Computed values

Cl$_8$SrY$_2$ (P4/mmm) by mBEEF -> hole mass (harmonic mean over directions) 1.225 m_e